[rev-vdW-DF2] outward diffusion of O at the Cu(111) surface, the most weakly bound atom of an adsorbed layer of 5.9 O atoms/nm² (3 per cell), with the others left on the surface, from its most stable site up to 2.15 Å deep to that on the surface (remark: not checked against measurements; a host atom moved far off its site; rough, as the saddle is mainly a motion of other atoms; the saddle leads to a state with another adatom moved): ΔZPE‡ = -0.02 eV
[RPBE] O vacancy near the HfO2/SiO2/Si0.75Ge0.25(001) interface (Si0.75Ge0.25 strained to Si), 1.2 Å into the amorphous SiO2 from interface 1, the upper (001) face of Si0.75Ge0.25 against SiO2, total charge 0, reaction: Si-Si + H2O → Si-OH + H-Si (remark: one path at one site in one model; may include a change elsewhere in the stack; not checked against measurements): initial-state energy, E_IS, with the lone neutral site and H2O in the gas phase as the energy zero = 0.26 eV, transition-state energy relative to the isolated neutral site and gas-phase H2O = 1.30 eV, energy of the reaction-path end point relative to the neutral site and H2O at infinite separation = -0.94 eV
[r2SCAN+rVV10] wurtzite ZnO(0001) slab between two RhAl(110) contacts held at equal potential, single-domain film of 8 cation layers, abrupt interfaces, CsCl-type RhAl coherently strained to the film (remark: not checked against measurements): electrode ε_2 (lower principal value, matched to film, tensile +) = -6.0 %, higher principal misfit strain in the electrode fitted to the film (+ tensile, − compressive) = -4.1 %
[r2SCAN+rVV10] bare Ge(111), with adatoms and rest atoms (2×2), etch step CH2F2(g) → CH2F (on 1 Ge) + F (on 1 Ge) (CH2F2 breaking its C-F bond), cell area 1.66 nm²: scissile F–C bond length in the transition structure = 1.87 angstrom, lower bound on the wavenumber of the unstable (imaginary) mode at the TS = 484 1/cm
[DFT (LDA)] Sr,Nb co-doped antipolar orthorhombic Pbca Hf0.5Zr0.5O2 with 6.25% Sr and 12.5% Nb on the cation sites, 0 GPa, Hf13Zr13Nb4Sr2O64 quasirandom supercell, single configuration (remark: not checked against measurements): relative energy (polar Pca2_1 phase = 0) = -15.7 meV per formula unit
[r2SCAN ΔSCF] monoclinic HfO2 [P21/c], F on O's site next to Sc on Hf's site, charge 0, on the O site with 3 Hf at 2.04 to 2.14 Å, atom: F with 2 Hf at 2.13 to 2.25 Å, 1 Sc at 2.19 Å and 4 O at 2.52 to 2.76 Å, part of the defect (remark: such values missed their lab check, which had only other elements): F 1s XPS chemical shift vs. F on the O site (q = +1) = -0.53 eV, initial-state contribution to the F 1s core-level shift relative to substitutional F on the O site in charge state +1 = -0.53 eV, final-state relaxation contribution to the F 1s BE shift (reference: F on the O sublattice at charge +1) = 0.00 eV
[hybrid DFT (HSE06)] Cl on O's site in amorphous In-Ga oxide (In:Ga = 1:1), at an O site originally bonded to Ga at 1.83 Å, In at 2.09 Å, In at 2.10 Å (remark: a learned potential made the glass; not checked against measurements; one site in one model; includes a lasting rearrangement of the glass): Fermi level, counted upwards from the conduction band minimum, at which the ion takes two electrons and parts into a neutral O vacancy and a distant ion (charge +1) = 0.83 eV
[rev-vdW-DF2 on r2SCAN+rVV10 geometries] porous organosilicate glass (SiCOH) with two methyl groups to three Si (modelled as Si27C18O45H54), reaction Si-CH3 + HBr → Si-Br + CH4 of one molecule with one Si-CH3 bond, mean over 3 typical bonds (remark: the same calculation in r2SCAN+rVV10 missed its lab check on reaction energies; the glass is a bond-switching model): reaction energy ΔE (from the isolated molecule and bare glass, byproduct released as gas, negative if favorable) = -0.92 eV
[DD-PBE0 on HSE06 geometries] hexagonal La2O3 [P-3m1], Hf on La's site next to Hf on La's site, charge -1, spin 1/2, about C1 symmetry, nucleus: Hf with 5 O at 2.05 to 2.16 Å, part of the defect, 7.63 Å from the atom with the most spin (remark: this charge is never the stable one; the cell is far too small for this state; the isotropic part lacks core polarization): ¹⁷⁷Hf isotropic hyperfine parameter a_iso = 4.34 MHz, dipolar ¹⁷⁷Hf hyperfine coupling constant T (A∥ = a_iso + 2T) = 0.05 MHz
[ωB97M-V/SMD//B3LYP-D4] second intermediate in the aqueous cleavage of the Si-F bond of Si(SiH3)3-F (a cluster model of silicon after a halogen's etch) by water, 2 further explicit waters, in pure water, associative path; at this point: adduct: Wiberg bond index of the Si–F bond to the leaving group = 0.33, net atomic charge of the silicon centre from intrinsic atomic orbitals = 0.73 e, leaving F atom charge (IAO) = -0.65 e, Wiberg bond index (WBI) for the new Si-O bond = 0.62
[DFT (r2SCAN)] rutile GeO2 [P4_2/mnm, #136], N_O–N_O, charge +2, C1 symmetry, local vibrational mode: the only one found about its light atoms, mainly a stretch of N-N (remark: its lab check passed, but had no case like this): vibrational frequency in the harmonic approximation = 1612 1/cm, harmonic frequency with ¹⁵N substituted for ¹⁴N at both N atoms of the defect = 1558 1/cm
[rev-vdW-DF2] (0001) surface of α-quartz SiO2 bearing 9.7 geminal silanols per nm², band of the bend of OH bonded to Si (the higher in wavenumber of 2 such; 3 modes per cell) at the reacting site after the step O-H* + HfCl4 → O-HfCl3* + HCl, 1.4 nm² surface cell (remark: such values missed their lab check in r2SCAN+rVV10; the product may have lower forms): harmonic freq. (intensity-weighted avg.) = 1047 1/cm
[HSE06 on r2SCAN geometries] amorphous Ga-Zn oxide (Ga:Zn = 2:1), O atom (bonded to 2 Ga and 1 Zn; 3.77 Å from the defect) at an O vacancy (charge +2; the missing O was bonded to 2 Ga and 1 Zn; nearest metals Ga at 1.9 Å, Ga at 2.0 Å, Zn at 2.0 Å, Zn at 3.2 Å and Ga at 3.3 Å) (remark: such values missed their lab check; a learned potential made the glass; includes a lasting rearrangement of the glass): nuclear quadrupole coupling constant C_Q of ¹⁷O = 5.09 MHz
[LAK with a full core hole on r2SCAN geometries] amorphous indium gallium oxide with an atomic In:Ga ratio of 3:1, O atom (of those within 4 Å) whose 1s level changes most at an O vacancy (charge +2) (remark: such values missed their lab check; a learned potential made the glass; some sites aren't minima in HSE06; some sites include a lasting rearrangement of the glass): shift of the O K-edge absorption onset relative to the same atom without the defect, mean over the 6 sites bonded to 3 In = -0.48 eV, mean change in the oxygen K-edge X-ray absorption onset energy of the same atom on introducing the defect (6 sites coordinated to 3 In and 1 Ga) = -0.02 eV, shift of the O K-edge absorption onset relative to the same atom without the defect, mean over the 8 sites bonded to 4 In = -0.18 eV, average shift in the center of gravity of the O K-edge absorption spectrum relative to the same atom without the defect (35 sites) = -0.11 eV, defect-induced shift of the O K-edge XAS centroid for the same atom (lowest of 35 sites) = -0.67 eV, ΔE_centroid (O K-edge XAS, same atom with defect minus without, max over 35 sites) = 0.49 eV
[binary-encounter-Bethe (BEB) theory on G0W0 levels//ωB97X-D3(BJ)] gaseous Rh(SiH3)(CO)3, name: tricarbonyl(silyl)rhodium (remark: not checked against measurements): total EI cross section (70 eV) = 19.5 Å², total EI cross section (100 eV) = 19.3 Å², total EI cross section (200 eV) = 15.9 Å², total EI cross section (500 eV) = 9.63 Å², total EI cross section (1000 eV) = 5.91 Å²
[RPBE at r2SCAN's lattice] 4H-SiC [P63mc], B on Si's site next to interstitial O, 4H polytype, charge -1, Cs symmetry, local vibrational mode: the 3rd highest of 5 (remark: may lie within the host's longitudinal optical band): vibrational frequency in the harmonic approximation = 967 1/cm
[RPBE on r2SCAN geometries] PtAl2 [Fm-3m, #225], point defect Zn_Al, chemical-potential range limited by precipitation of the pure elements or by vacancies forming spontaneously, without other compounds as competing phases (remark: not checked against measurements): Zn impurity formation energy in the Pt-rich limit, referenced to bulk Zn = -0.56 eV, Zn impurity formation energy in the Al-rich limit, referenced to bulk Zn = 0.76 eV
[DFT (PBEsol)] Rh [Fm-3m, #225], step along [001] on the (110) surface, 6-fold coordinated Rh atom (neighbors within 3.20 Å) on the stepped (210) surface with 4.0 Å wide terraces and unreconstructed single-layer steps: outward displacement from the bulk position normal to the vicinal surface = -0.14 angstrom, mean bond-length relaxation (d − d_bulk)/d_bulk = -2.5 %, ε_d − E_F (occupied states only) = -2.16 eV
[HSE06 on r2SCAN geometries] a-In–Ga–Zn–O with cation ratio In:Ga:Zn = 1:2:1, In atom (bonded to 6 O; 3.68 Å from the defect) at interstitial H (charge -1; as H on metal; nearest metals Ga at 1.5 Å, Ga at 2.6 Å, Ga at 2.8 Å, Ga at 3.4 Å and Zn at 3.4 Å) (remark: such values missed their lab check, which had only other elements; a learned potential made the glass; usually not the lowest form at this charge; includes a lasting rearrangement of the glass): indium-115 quadrupolar coupling C_Q = 202 MHz
[r2SCAN+rVV10] a single Ti adatom on Al(111) under 3% of biaxial tension (remark: this method missed its lab check on metal adatoms): E_b of the adatom relative to the free atom (negative = bound) = -3.006 eV
[r2SCAN+rVV10] bare α-Al2O3(0001) slab, gain peak (mostly the antisymmetric C-H stretch of CH3 bonded to Si) in the infrared difference spectrum (after less before, reacting groups only, field normal to the surface, 20 cm-1 line width) of the step SiMe3Cl → SiMe3* + Cl*, 1.4 nm² surface cell (remark: not checked against measurements; other bonds also changed, which the equation doesn't show; the product may have lower forms): gain in integrated IR intensity per cell, taken as that of one line of matching height = 8.4 km/mol
[RPBE on rescaled r2SCAN geometries] Ni2Al3 [P-3m1, #164], P trapped at a vacancy of Al, lowest-energy Al site, P coordinated by 5 Ni and 6 Al (remark: not checked against measurements; includes the vacancy's move to another kind of site): ZPE-uncorrected E_bind(P_i–vacancy) with attraction taken as positive = 3.15 eV, P–vacancy binding energy (relative to interstitial P, positive for attraction, with r2SCAN ZPE correction) = 3.15 eV
[RPBE on r2SCAN geometries] AuAl2 [Fm-3m], Zr migration by the vacancy mechanism, on Al's site, paired with a vacancy of Al, rich limits set by the pure elements or spontaneous vacancies, ignoring other compounds (remark: the same calculation in r2SCAN missed its lab check; diffusion in real samples may be far faster): E_a for diffusion, equilibrium c_v, Au-rich = 1.41 eV, E_a for diffusion, equilibrium c_v, Al-rich = 2.04 eV
[PBEsol on r2SCAN geometries] NbB2 [P6/mmm, #191], point defect Au_B (remark: not checked against measurements): defect formation energy of dissolved Au, chemical potentials fixed by bulk Au and bulk B = 4.29 eV